## KZnSb (F-43m)
PET-OMat-S (machine-learned potential) results
softest optical mode frequency at q = 0 (negative if unstable): 111.0 cm^-1